Simulation summary

At the r2SCAN+U level, TiLa3O6 in Cmc21, no. 36 shows a Vzz(Ti) of -4.89 ×10²¹ V/m², an asymmetry parameter η of the Ti EFG tensor of 0.73, an absolute value of the nuclear quadrupole coupling constant of titanium of 29.2 MHz and a Ti NQR frequency ν_NQR (highest line) of 5.90 MHz.
At the r²SCAN level, ZnIr4Sr2Ge3 in P-4m2, no. 115 shows a minimum Ir–Ge interatomic distance of 2.49 Å, a minimum Ir–Zn interatomic distance of 2.52 Å and a minimum Sr–Ir interatomic distance of 3.24 Å.
According to r²SCAN, WNpCsO6 in Imma, no. 74 has a m(Np) of 1.77 μB.
According to r2SCAN+rVV10 shifted to the HSE06 gap, Sr3TeS2 in P-3m1, no. 164 has a refractive index extrapolated to infinite wavelength of 2.19, a high-frequency dielectric constant of 4.81, a refractive index at 589 nm of 2.32, a long-wavelength birefringence of 0.008, an optical birefringence at 589 nm of 0.002 and a direct absorption edge (α = 1 μm⁻¹) of 2.98 eV.